HSE06 run on Al5Sb3As2 [Cm], +0.75% biaxial strain in the (001) plane finished: calculated electronic band gap = 1.70 eV
PBEsol run on ordered Mg0.25Zn0.75Cl2 [C2, no. 5] finished: ε_s = 4.9
PBEsol run on Ba1 P1 [P-6m2, no. 187] (remark: without LO-TO splitting) finished: ω_max(Γ) = 331 cm^-1
r2SCAN+SOC run on HfSiGe2O8 [Cmmm] finished: hole effective mass m_h* harmonically averaged over directions = 1.770 mₑ
LDA run on Ir1 Mo4 Nb2 Pt1 [Pm, no. 6] (remark: doubtful: it includes the strain energy of another functional's geometry) finished: E_form = -0.20 eV atom⁻¹
PBEsol run on Cd2 Se1 Te3 Zn2 [P3m1, no. 156] finished: K_0 = 46 GPa
PBEsol on HSE06 bands+SOC run on Zr2N2O [I4/mmm], +1.6% biaxial strain in the (001) plane finished: electron mobility averaged over all directions at 300 K = 182.0 cm²/(V s), μ_n (∥ strain plane, avg., 300 K) = 271.9 cm²/(V s), electron mobility μ_e normal to the strain plane at 300 K = 2.041 cm²/(V s), orientation-averaged mobility of holes at 300 K = 74.65 cm²/(V s), average hole mobility in the strained plane at 300 K = 111.7 cm²/(V s), component of the hole mobility tensor normal to the strained plane at 300 K = 0.498 cm²/(V s)
RS-DDH run on O1-nickel dioxide [P-3m1, no. 164], applied [11-20]–[0001] shear of +1.5% finished: calculated min. direct gap = 2.533 eV
HSE06+D3(BJ) run on HfZr2Se3Te3 [P3m1], at 4.5 GPa finished: average volume per atom = 23.6 A^3/atom
r2SCAN+rVV10 run on In1 Ni5 [Cmmm, no. 65] finished: E_form = -0.01 eV atom⁻¹
PBEsol run on Bi1 Li2 Rb4 Sb1 [Amm2, no. 38], uniaxial strain ε = +1.5% along [001] finished: ΔE vs. the undeformed cell = 0.453 meV per atom, applied uniaxial stress (σ > 0 for tension) = 0.248 GPa
rVV10 run on BiSeI [C2/m] finished: K_0 = 23 GPa